Computed values

Q: What does DFT-PBEsol give for an C interstitial at the Σ9 (221)/[1-10] symmetric tilt GB in CsCl-type RuAl (one solute atom per 0.80 nm²) (remark: not checked against measurements)?
A: The change in ideal work of separation per segregant atom, Rice-Wang thermodynamic model, segregant at its most favourable site on either fracture surface (negative if embrittling) is -0.86 eV.

Q: What does DFT-HSE06 give for the complex formed by an interstitial H atom and Ge on a lattice site in elemental silicon (net spin 1 μB at charge 0 and 0 μB at charge -1, in a metastable form at charge 0) (remark: one charge is never the lowest (negative U))?
A: The generalized coordinate change ΔQ, charge states 0/-1 is 1.83 amu^½ Å and the peak atomic displacement for the 0/-1 charge-state pair is 0.22 Å.